Computed values

CaC2-type lutetium dicarbide, (100) surface, 5.3 Å film / GGA-PBEsol / mean nearest-neighbour (NN) spacing 1.658 angstrom / film thickness t from the outermost nuclear positions 3.722 angstrom / shortest interatomic contact 1.277 angstrom
monoclinic Al₄GeO₈ in C2/m, #12, (001) surface, 22.7 Å film / GGA-PBEsol / mean nearest-neighbour (NN) spacing 1.801 angstrom / film thickness t from the outermost nuclear positions 21.99 angstrom / shortest interatomic contact 1.725 angstrom
cubic zirconium(III) nitride, (001) surface, 11.5 Å film / GGA-PBE / mean nearest-neighbour (NN) spacing 2.250 angstrom / film thickness t from the outermost nuclear positions 9.312 angstrom / shortest interatomic contact 2.185 angstrom
Ni in Fm-3m, (001) surface, 8.7 Å film / GGA-PBEsol / mean nearest-neighbour (NN) spacing 2.414 angstrom / film thickness t from the outermost nuclear positions 6.836 angstrom / shortest interatomic contact 2.406 angstrom